calcium osmium palladium antimonide CaOs3PdSb12 (#148) | r²SCAN | density 8.76 g/cm^3 | atomisation energy per atom 3.86 eV atom⁻¹ | electronic DOS g(EF) 0.002 per eV per atom
Ag3SiTe3 (#148) | r2SCAN+rVV10 | density 6.27 g/cm^3 | formation energy with respect to competing phases 68 meV per atom | atomisation energy per atom 3.12 eV atom⁻¹
CaMnO3 (Cmcm) | r2SCAN+U | density 4.60 g/cm^3 | formation energy with respect to competing phases 44 meV per atom
Cs4Mg7Ge6Sb10 (#161) | r2SCAN+rVV10 | density 4.61 g/cm^3 | formation energy with respect to competing phases 111 meV per atom | atomisation energy per atom 2.86 eV atom⁻¹
chromium molybdenum selenide CrMoSe4 (#6) | r2SCAN+rVV10 | density 6.31 g/cm^3 | formation energy with respect to competing phases 107 meV per atom | atomisation energy per atom 4.04 eV atom⁻¹
Na-Sn-Bi compound Na3SnBi2 (#74) | r2SCAN+rVV10 | density 6.10 g/cm^3 | formation energy with respect to competing phases 21 meV per atom | atomisation energy per atom 2.33 eV atom⁻¹ | electronic DOS g(EF) 0.25 per eV per atom
NaCaCu2Sb2 (P4mm) | r2SCAN+rVV10 | density 5.46 g/cm^3 | atomisation energy per atom 3.37 eV atom⁻¹ | electronic DOS g(EF) 0.269 per eV per atom
KSr3Hf2Nb2O12 (P-4m2) | r²SCAN | density 6.39 g/cm^3 | formation energy with respect to competing phases 35 meV per atom | atomisation energy per atom 6.58 eV atom⁻¹ | electronic DOS g(EF) 0.20 per eV per atom
Ag5(PO4)Se (P4/nmm) | r2SCAN+rVV10 | density 7.03 g/cm^3 | formation energy with respect to competing phases -40 meV per atom | atomisation energy per atom 4.03 eV atom⁻¹
Mg7In4 (P-6m2) | r²SCAN | density 4.06 g/cm^3 | formation energy with respect to competing phases 11 meV per atom | atomisation energy per atom 2.08 eV atom⁻¹ | electronic DOS g(EF) 0.26 per eV per atom
aluminum vanadium oxide AlVO4 (#35) | r²SCAN | density 4.18 g/cm^3 | formation energy with respect to competing phases 53 meV per atom | atomisation energy per atom 6.08 eV atom⁻¹
tantalum oxide Ta8O (#139) | r²SCAN | density 16.11 g/cm^3 | formation energy with respect to competing phases 17 meV per atom | atomisation energy per atom 7.86 eV atom⁻¹ | electronic DOS g(EF) 0.67 per eV per atom
lithium zinc gallium arsenide LiZnGaAs2 (#115) | r²SCAN | density 5.00 g/cm^3 | formation energy with respect to competing phases 75 meV per atom | atomisation energy per atom 2.81 eV atom⁻¹
Cd2Te3O8 (#1) | r²SCAN | density 5.44 g/cm^3 | formation energy with respect to competing phases 41 meV per atom | atomisation energy per atom 3.61 eV atom⁻¹
MgAlSbTe (#160) | r2SCAN+rVV10 | density 4.00 g/cm^3 | formation energy with respect to competing phases 55 meV per atom | atomisation energy per atom 3.29 eV atom⁻¹
Y-Pa-Fe compound Y2PaFe2 (#15) | r²SCAN | density 7.97 g/cm^3 | atomisation energy per atom 4.74 eV atom⁻¹ | electronic DOS g(EF) 0.778 per eV per atom